At the r²SCAN level, an In atom (bonded to 4 O; 3.90 Å from the defect) at an O vacancy (charge 0; the missing O was bonded to 3 In; nearest metals In at 1.9 Å, In at 2.0 Å, In at 2.6 Å, Ga at 2.7 Å and Ga at 3.2 Å) in amorphous In-Ga-Zn-O (In:Ga:Zn = 2:1:3) (remark: such values missed their lab check, which had only other elements; a learned potential made the glass) shows a quadrupole coupling C_Q of ¹¹⁵In of -118 MHz and a field-gradient asymmetry η of 0.65.